Computed values

Calculations on SiCl2(CH3)2 adsorbed on Ru(0001) with rev-vdW-DF2 yield a closest Cl(ads)–Ru(surf) contact of 2.62 angstrom, a longest C-Si bond length in the adsorbate of 1.86 angstrom and a Si–Cl bond length in the adsorbate of 2.10 angstrom.